Computed values

LuSF (space group P4/nmm, #129) / PBEsol / polycrystalline shear modulus in the Voigt-Reuss-Hill approximation: 65.46 GPa / VRH Young's modulus: 166.4 GPa / second-order elastic constant C11: 199.3 GPa / second-order elastic constant C12: 83.71 GPa / second-order elastic constant C13: 80.26 GPa
MnFe₆Ni₇ (space group P4/mmm, #123) / PET-OMat-S (machine-learned potential) / lowest ω_opt(Γ) (< 0 if imaginary): 49.63 cm⁻¹
BaSnAs (space group P2₁/m, #11) / PBEsol (remark: doubtful: it relaxed to a cell whose proportions differ from the given one's by over 8%) / mean atomic volume: 32 Å³ per atom
FeGe₂ (space group P4/mmm, #123), moments aligned ferromagnetically / MS0 (remark: doubtful) / mean atomic volume: 15 Å³ per atom
cubic TlBr (space group Pm3̄m, #221) / PBEsol / calculated band gap Eg: 1.6 eV [measured: band gap 2.68 eV (CsCl type, indirect)]
KCN (space group Cc, #9) / PBEsol / calculated minimum direct band gap: 5.328 eV
RbAgBr₃ (space group I4/m, #87), uniaxial strain ∥ [100]: +3% / PET-MAD-S 1.6 (machine-learned potential) / mean atomic volume: 32 Å³ per atom
Rh2CuAl4 (space group R-3m) / r2SCAN / crystal density: 6.213 g/cm3 / mean distance to the closest neighbouring atom: 2.494 Å / lattice parameter a: 4.195 Å / unit cell dimension c: 19.85 Å / mean bond length between the Rh site and its 11 nearest neighbours: 2.637 Å
Zn7HgSe7Te (space group P3m1) / PET-OMat-S (machine-learned potential) / lowest ω_opt(Γ) (< 0 if imaginary): 20.50 cm⁻¹
Ca₄Ni₄Si₃Ge (space group R3, #146), +1.5% (0001) biaxial strain / LDA / calculated band gap Eg: 0.0 eV
Cd₄ZnSTeSe₃ (space group C2, #5), +2.4% uniaxial deformation along [010], cell otherwise fixed / r2SCAN / mean distance to the closest neighbouring atom: 2.611 Å / minimum first-shell distance around Cd: 2.579 Å / first-shell Cd bond distance (max.): 2.817 Å
LaAu₆Si₂ (space group P4/mmm, #123), +0.8% (001) biaxial strain / r2SCAN / mean atomic volume: 19 Å³ per atom